Simulation summary

Task: estimate the r2SCAN+rVV10 and HSE06 result for K$_{2}$MnTe$_{2}$ (No. 72).
Answer: max. polar LO freq. 207 cm^-1

Task: estimate the r²SCAN result for zirconium(IV) nitride (Zr$_{3}$N$_{4}$) (No. 227).
Answer: max. polar LO freq. 710 cm^-1

Q: What does r²SCAN give for orthorhombic magnesium germanium nitride?
A: The max. polar LO freq. is 834 cm^-1.

Task: estimate the r²SCAN result for BaMgCr2O8 (P-3m1).
Answer: max. polar LO freq. 1030 cm^-1

Q: What does r²SCAN give for SrCa$_{2}$(TeO$_{3}$)$_{3}$ (No. 4)?
A: The max. polar LO freq. is 802 cm^-1.

Task: estimate the r²SCAN result for NaSm$_{3}$SiS$_{7}$ (No. 173).
Answer: max. polar LO freq. 570 cm^-1

Task: estimate the r2SCAN+U and HSE06 result for SrFeF$_{5}$ (No. 14).
Answer: max. polar LO freq. 607 cm^-1

Task: estimate the r2SCAN and r2SCAN+rVV10 result for RbTbZnTe$_{3}$ (No. 63).
Answer: max. polar LO freq. 196 cm^-1

Task: estimate the PBEsol+U result for Ru$_{2}$O$_{3}$F$_{3}$ (No. 148).
Answer: max. polar LO freq. 870 cm^-1

Task: estimate the r²SCAN result for CaMg$_{2}$P$_{2}$ (No. 164).
Answer: max. polar LO freq. 401 cm^-1

Task: estimate the r²SCAN result for half-Heusler ScPdBi (No. 216).
Answer: max. polar LO freq. 205 cm^-1

Task: estimate the r2SCAN+U and HSE06 result for FeGeSbO$_{6}$ (No. 163).
Answer: max. polar LO freq. 744 cm^-1

Task: estimate the r²SCAN result for Hf$_{3}$Ni$_{4}$Sb$_{4}$ (No. 121).
Answer: max. polar LO freq. 250 cm^-1

Q: What does r2SCAN and HSE06 give for Gd2ZnO4 (C2/m)?
A: The max. polar LO freq. is 740 cm^-1.

Task: estimate the r²SCAN result for TlPd$_{2}$Se$_{3}$ (No. 164).
Answer: max. polar LO freq. 240 cm^-1

Q: What does r²SCAN give for YAP (yttrium orthoaluminate)?
A: The max. polar LO freq. is 762 cm^-1.

Q: What does r2SCAN and r2SCAN+rVV10 give for PSe (No. 14)?
A: The max. polar LO freq. is 446 cm^-1.

Q: What does r²SCAN give for ZnAu$_{2}$O$_{4}$ (No. 141)?
A: The max. polar LO freq. is 702 cm^-1.

Q: What does r²SCAN give for Sr6GaN5 (P63/mcm)?
A: The max. polar LO freq. is 637 cm^-1.

Q: What does r²SCAN give for Ga$_{2}$Se$_{2}$S (No. 9)?
A: The max. polar LO freq. is 367 cm^-1.

Task: estimate the r2SCAN and r2SCAN+rVV10 result for magnesium telluride (MgTe) (No. 160).
Answer: max. polar LO freq. 292 cm^-1
As measured, MgTe (phase not stated) has a zone-centre LO phonon of 292 cm⁻¹ (300 K, Raman spectroscopy).

Q: What does r2SCAN+U and HSE06 give for FeSn(PO$_{4}$)$_{2}$ (No. 11)?
A: The max. polar LO freq. is 1277 cm^-1.

Q: What does r2SCAN and HSE06 give for CuMoO4 (P-1)?
A: The max. polar LO freq. is 1004 cm^-1.

Q: What does r²SCAN give for rubidium tetratitanate (Rb$_{2}$Ti$_{4}$O$_{9}$) (No. 12)?
A: The max. polar LO freq. is 941 cm^-1.